At the DFT-r2SCAN level, an O atom (bonded to 3 In and 1 Zn; to 4 In without the defect; 3.82 Å from the defect) at an O vacancy holding two H (charge +2; as one H on metal and a hydroxyl; the missing O was bonded to 3 In; nearest metals In at 1.9 Å, In at 2.3 Å, In at 2.7 Å, Zn at 3.3 Å and Zn at 3.4 Å) in a-In-Zn-O (cation ratio In:Zn = 1:1) (remark: such values missed their lab check; a learned potential made the glass; includes a lasting rearrangement of the glass) shows a quadrupole coupling C_Q of ¹⁷O of 5.33 MHz and a field-gradient asymmetry η of 0.50.
At the r2SCAN with semicore states level, an O atom (bonded to 2 In and 1 Ga at 1.81 to 2.23 Å) in In-Ga-Zn oxide (amorphous, 1:4:1 metal atomic ratio) (defect-free, melt-quenched sample 3) (remark: such values missed their lab check; a learned potential made the glass) shows a quadrupole coupling C_Q of ¹⁷O of 5.42 MHz.
According to DFT-r2SCAN, an O atom (bonded to 1 Ga and 2 Zn; 3.81 Å from the defect) at an O vacancy with one H 3.9 Å away (charge -1; as H on metal; the missing O was bonded to 3 Ga; the metals nearest to the vacant site are Ga at 1.3 Å, Ga at 1.5 Å, Zn at 1.8 Å, Zn at 3.2 Å and Zn at 3.3 Å) in a-Ga-Zn-O (cation ratio Ga:Zn = 1:1) (remark: such values missed their lab check; a learned potential made the glass; metals trap two of the electrons) has a quadrupole coupling C_Q of ¹⁷O of 4.39 MHz and a field-gradient asymmetry η of 0.69.
At the DFT-r2SCAN level, an O atom (bonded to 3 In; 3.68 Å from the defect) at interstitial H (charge +1; as a hydroxyl; nearest metals Ga at 2.4 Å, In at 2.6 Å, In at 2.7 Å, In at 2.9 Å and In at 3.1 Å) in a-In-Ga-O (cation ratio In:Ga = 3:1) (remark: such values missed their lab check; a learned potential made the glass; the sign means little, as η is near 1) shows a quadrupole coupling C_Q of ¹⁷O of 1.78 MHz and a field-gradient asymmetry η of 0.98.